- MnNiZn6 (P4/mmm), neutral Zn vacancy (site 1 of 2), 32-atom cell, from the pure elements: r2SCAN+rVV10 defect formation energy 1.08 eV
- Nb3B4 (Immm), (010) surface, 6.6 Å film: r2SCAN work function 4.43 eV [observed: Nb3B4 (Immm): work function 3.89 eV (298 K)]
- Mn2Pd6Ag(100) slab (C2/m, no. 12), 16.4-Å-thick slab: r2SCAN (remark: not the ground state) surface energy 1.71 J/m²
- MgV2O2F8, neutral vanadium vacancy in a sheet, supercell of 26 atoms: HSE03 (remark: doubtful) ionization potential 10.05 eV
- Au2SnSb(11-20) slab (R-3m, no. 166), 6.1-Å-thick slab: HSE06 density of states within about 0.2 eV of the Fermi level 0.433 states/eV per atom
- TiAuAl (F-43m, no. 216), mercury-on-aluminum substitution, substituted fraction x = 1/8: LDA (remark: doubtful: the moment doesn't fit the electron count, so bands are partly filled on this k-mesh) net spin moment of the cell 0.776 μB, largest spin moment on one atom 0.124 μB
- ordered Ga0.4Al0.6N (R3m, no. 160), neutral nitrogen vacancy (site 5 of 5), 40-atom cell, chemical potentials of the pure elements: HSE06 (remark: doubtful: it includes the strain energy of another functional's geometry) defect formation energy 5.70 eV
- InAl3As2P2 (Pmm2, no. 25): PBEsol transverse speed of sound in a polycrystal 3.229 km/s, elastic Debye temperature 377.8 K
- Na4Lu4Se5S3 (Cm, no. 8): r2SCAN mean electron mass 0.48 electron masses
- Ca2PtAu (P21/m, no. 11): r2SCAN+SOC calculated band gap 0.00 eV
- Mg4ScSe5 (I4/mmm, no. 139): r2SCAN energy of formation -1.50 eV per atom
- PtCoO2 (R-3m, no. 166), manganese-on-cobalt substitution, substituted fraction x = 1/7: r2SCAN+rVV10 (remark: doubtful: it includes the strain energy of another functional's geometry) substitution energy -0.93 eV
- Lu3TlC (Pm-3m): PBEsol density of states within about 0.4 eV of the Fermi level 0.259 states/eV per atom
- CsRbTlSb(010) slab (Imm2, no. 44), 9.3-Å-thick slab: r2SCAN electron affinity 1.96 eV
- Ca2Pt4Ga3Al (P-4m2), neutral Pt vacancy (site 2 of 3), 30-atom cell: r2SCAN+SOC density of states within about 0.4 eV of the Fermi level 0.425 states/eV per atom
- SrNiCuSi (P-6m2), Au substituting for Cu, 1 in 8: LDA density of states within about 0.4 eV of the Fermi level 0.499 states/eV per atom
- CuGeAsSe(11-20) slab (R3m, no. 160), 3.9-Å-thick slab: BEEF-vdW electron affinity 4.42 eV
- Ti8Ir2Ga (C2/m), (110) surface, 8.2 Å film: PBEsol work function 3.52 eV
- LuHOSe (P21/m), (100) surface, 10.1 Å film: r2SCAN electron affinity 2.69 eV
- In4Ga2Sb5P (C2): PBEsol volume 24.8 Å³ per atom
- Ta2AgAl3 (P63/mmc, no. 194), neutral silver vacancy, 36-atom cell, chemical potentials of the pure elements: PET-OMAD-S (machine-learned potential) defect formation energy 0.80 eV
- Rh8Cu(110) slab (I4/mmm, no. 139), 5.6-Å-thick slab: r2SCAN+SOC calculated band gap 0.00 eV
- Cd2HgO3 (Cm), neutral Cd vacancy, 30-atom cell: TM net spin moment of the cell 2 μB, largest spin moment on one atom 0.243 μB
- Rb3RhH6(110) slab (Fm-3m, no. 225), 9.1-Å-thick slab: HSE06 electron affinity 1.63 eV